CaZn (space group Pm$\bar{3}$m, No. 221) was studied in r²SCAN+rVV10, where its volume equals 24.0 Å³/atom.
Within HSE, MgZn$_3$S$_3$Se (space group P3m1, No. 156) is found to have a volume of 21.4 Å³/atom.